First-principles data

r2SCAN+rVV10 run on amorphous In40Sn23Zn23W14 oxide (remark: a learned potential made the glass; this method failed its lab check; its conductivities tend to be low) finished: Allen–Feldman thermal conductivity κ_AF at T = 600 K = 0.781 W/m-K